DFT results

Crystal & Space group & Case & Functional & Remark & Result \\
\hline
Li8Nb2O9 & P-1 & Li-site Mg, crystallographic site 2i, (x, y, z) = (0.29, 0.63, 0.05) & r²SCAN with HSE06 band edges & further charges may be stable & ZPL position for hole capture by a center of charge 0 4.12 eV; lattice relaxation energy for hole capture by the 0 charge state 0.89 eV; mean energy of the phonons coupled to hole capture by a centre of charge 0 90 meV; lower-bound estimate of the Huang–Rhys parameter S for hole trapping in charge state 0 9.9; classical barrier for nonradiative hole capture in charge state 0 2.94 eV; peak photon energy emitted if hole capture by the 0 charge state is radiative 3.23 eV \\
cubic K3Sb & Fm-3m & Sn on Sb's site & r²SCAN+rVV10 with HSE06 band edges & - & ZPL position for hole capture by a center of charge -1 1.18 eV; lattice relaxation energy for hole capture by the -1 charge state 0.29 eV; mean energy of the phonons coupled to hole capture by a centre of charge -1 15 meV; lower-bound estimate of the Huang–Rhys parameter S for hole trapping in charge state -1 20.2; classical barrier for nonradiative hole capture in charge state -1 0.66 eV; peak photon energy emitted if hole capture by the -1 charge state is radiative 0.88 eV \\
Zn3Te2Se & Cc & Se vacancy & r²SCAN+rVV10 with HSE06 band edges & - & ZPL position for hole capture by a center of charge +1 1.29 eV; lattice relaxation energy for hole capture by the +1 charge state 1.15 eV; mean energy of the phonons coupled to hole capture by a centre of charge +1 10 meV; lower-bound estimate of the Huang–Rhys parameter S for hole trapping in charge state +1 111.6; classical barrier for nonradiative hole capture in charge state +1 0.00 eV \\
Cs3ZnH5 & I4/mcm & Zn-site Gd & r²SCAN with HSE06 band edges & - & ZPL position for hole capture by a center of charge 0 2.01 eV; lattice relaxation energy for hole capture by the 0 charge state 0.76 eV; mean energy of the phonons coupled to hole capture by a centre of charge 0 91 meV; classical barrier for nonradiative hole capture in charge state 0 0.52 eV; peak photon energy emitted if hole capture by the 0 charge state is radiative 1.26 eV; luminescence band width at 300 K for capture of a hole by the defect with charge 0 0.64 eV \\
Ag2Ta4O11 & R-3c & Ta monovacancy, Wyckoff position 6b at (0, 0, 0) & r²SCAN with HSE06 band edges & further charges may be stable & no-phonon line energy for electron trapping by the defect in charge state -4 2.56 eV; structural relaxation energy after a defect of charge -4 captures an electron 0.81 eV; average phonon energy ⟨ħω⟩ for electron trapping at a defect of charge -4 64 meV; Huang–Rhys factor (lower bound) for electron capture in the -4 charge state 12.6; classical activation energy for non-radiative electron capture by a centre of charge -4 0.95 eV; peak photon energy emitted if electron capture by the -4 charge state is radiative 1.75 eV \\
Mg2Si2As3P & C2 & P monovacancy & r²SCAN with HSE06 band edges & further charges may be stable & no-phonon line energy for electron trapping by the defect in charge state +1 0.98 eV; structural relaxation energy after a defect of charge +1 captures an electron 0.26 eV; average phonon energy ⟨ħω⟩ for electron trapping at a defect of charge +1 27 meV; Huang–Rhys factor (lower bound) for electron capture in the +1 charge state 9.6; classical activation energy for non-radiative electron capture by a centre of charge +1 0.50 eV; peak photon energy emitted if electron capture by the +1 charge state is radiative 0.72 eV \\
Y2Te3 & R-3m & native Y interstitial & r²SCAN+rVV10 with HSE06 band edges & further charges may be stable & no-phonon line energy for electron trapping by the defect in charge state +3 0.90 eV; structural relaxation energy after a defect of charge +3 captures an electron 0.12 eV; peak photon energy emitted if electron capture by the +3 charge state is radiative 0.78 eV; FWHM at 300 K of the luminescence from electron capture by a centre of charge +3 0.19 eV \\
LiCuCO3 & P21/c & interstitial H & r²SCAN with HSE06 band edges & - & ZPL position for hole capture by a center of charge -1 2.02 eV; lattice relaxation energy for hole capture by the -1 charge state 1.07 eV; peak photon energy emitted if hole capture by the -1 charge state is radiative 0.95 eV; luminescence band width at 300 K for capture of a hole by the defect with charge -1 0.59 eV \\